First-principles data

crystal  system  theory  remark  result
the aqueous oxidation of the Si-Si bond of Si(OH)F-Si on an edge of a ten-atom cage cut from silicon and capped with H, as on a (100) face (a cluster model of silicon) by ClO⁻  3 further explicit waters, etchant at 1 mol/L, multistep oxidation  ωB97M-V/SMD//B3LYP-D4  this method missed its lab check  Gibbs energy of the reactant complex relative to the separated reactants (25 °C) 8.7 kJ/mol; Gibbs energy of the intermediate relative to the separated reactants (adduct, 25 °C) -1.2 kJ/mol; Gibbs energy of the second transition state relative to the separated reactants (Si-O forms, Si-Si breaks and O-Cl breaks, 25 °C) 15.5 kJ/mol; Gibbs energy of the product complex relative to the separated reactants (25 °C) -479.7 kJ/mol
α-cristobalite SiO2(101) with a single-silanol density of 4.9 nm⁻²  band of the rock of CH3 bonded to Si (mixed with the motion of the slab's own bonds; the 3rd highest in wavenumber of 3 such; one mode per cell) at the reacting site before the step O-SiMe3* + AlCl3 → O-AlCl2* + SiMe3Cl (earlier: SiMe3(NMe2) binds at O-H and loses NMe2 as HNMe2), 1.6 nm² cell  DFT (PBEsol)  not checked against measurements; less sure, as it couples to atoms that were held; rough, from few k-points  infrared intensity (per cell, summed over both in-plane directions) 280 km/mol
a 2-atom Mn cluster on bare wurtzite ZnO(10-10)  lowest form found, unreacted with the surface  rev-vdW-DF2  the same calculation in r2SCAN+rVV10 missed its lab check; the intact adatom is only metastable  binding energy per atom against isolated adatoms (positive if bound) 0.17 eV; energy to detach one atom as an isolated adatom 0.34 eV
the gas-phase protolysis ScBr3 + HN(CH3)2 → Sc(N(CH3)2)Br2 + HBr  -  ωB97X-D3(BJ)  -  Sc-N distance (new bond in the first product) 1.93 Å; Sc-N Mayer bond order (new bond in the first product) 1.09; Hirshfeld charge on the Sc in the first product 0.62 e; H-Br distance (new bond in the second product) 1.42 Å; H-Br Mayer bond order (new bond in the second product) 0.99
gas-phase reaction WBr4Cl + HCl → WBr3Cl2 + HBr  -  ωB97X-D3(BJ)  -  reaction entropy at 298 K and 1 bar 8.1 J/(mol K); zero-point contribution to the reaction enthalpy -0.6 kJ/mol
amorphous In-Ga-Zn oxide (In:Ga:Zn = 1:3:2)  O atom (bonded to 2 Ga and 1 Zn; 3.52 Å from the defect) at an O vacancy (charge 0; the missing O was bonded to 2 Ga and 2 Zn; nearest metals Zn at 1.5 Å, Ga at 1.5 Å, Zn at 2.3 Å, Ga at 2.3 Å and Ga at 3.5 Å)  r2SCAN meta-GGA  such values missed their lab check; a learned potential made the glass  quadrupole coupling C_Q of ¹⁷O 4.38 MHz; field-gradient asymmetry η 0.35
Ca and Hf co-doped wurtzite AlN (16.7% and 16.7% of cation sites, respectively)  (0001) film at +2% biaxial strain, one quasi-random Al32Ca8Hf8N48 cell, uniform polarization reversal through the layered hexagonal structure  r2SCAN+rVV10  -  mean travel of the anions relative to the cations 0.999 Å; effective charge of an anion over its travel -3.10 e
hydroxylated (-111) surface of monoclinic ZrO2 with 4.5 bridging OH groups per nm²  band of the O-H stretch of OH bonded to Hf and Zr (one mode per cell) at the reacting site after the step O-HfCl3* + H2O → O-HfCl2(OH)* + HCl (earlier: HfCl4 binds at O-H and loses Cl as HCl), 1.3 nm² cell  DFT (PBEsol)  not checked against measurements; the product may have lower forms; rough, from few k-points  infrared intensity (per cell, summed over both in-plane directions) 70 km/mol
gallium nitride  F–P defect pair (F_i–P_N), net spin 1 μB at charge +2 and 0 μB at charge +1, in a metastable form at charge +1  HISS  it has rearranged away from the named sites; one charge is never the lowest (negative U); this method missed its lab check  transition level above valence band (+2/+1) 2.03 eV; transition level below conduction band (+2/+1) 2.02 eV
reaction Ru(Me-amd)2(CO)2* → Ru(Me-amd)2(CO)* + CO* on Ru(10-15) precovered with 1.8 Me-amd per nm²  1.69 nm² cell, Me-amd: N,N'-dimethylacetamidinate  rev-vdW-DF2  this method missed its lab check on clean surfaces' barriers; any barrier to entering the layer is left out  energy of the transition state relative to the gas-phase reactant -3.54 eV
bare β-Si3N4 (0001) surface  Si atom (bonded to 3 C and N; Si-C 1.85 to 1.89 Å, Si-N 1.89 Å) of intact adsorbed SiMe3(NHSiMe3), coverage 0.67 per nm²  HSE06 ΔSCF on r2SCAN+rVV10 geometries  its lab check passed, but had no case like this; the surface is metastable, as it has a lower form; at best metastable, as a reacted form is lower  core-level Si 2p3/2 binding energy (from the vacuum level of the adsorbate-free surface, calibrated to one measured line) 107.31 eV; core-level Si 2p3/2 binding-energy shift (relative to the substrate's own line) 0.50 eV
rutile titanium dioxide  Pt dopant on a Ti site, charge -2  r2SCAN meta-GGA  such values missed their lab check; the ground state's spin is unsure  initial-state O 1s binding-energy shift from the perfect crystal (mean over 4 atoms 2.0 Å from the defect's centre) 0.39 eV; initial-state O 1s binding-energy shift from the perfect crystal (mean over 2 atoms 2.1 Å from the defect's centre) 0.42 eV; initial-state O 1s binding-energy shift from the perfect crystal (mean over 4 atoms 3.5 Å from the defect's centre) 0.06 eV